compound, space group, method, B_RPA [GPa]
titanium chromium carbide TiCrC2, #194, the RPA on the bulk modulus (on r2SCAN's orbitals), 292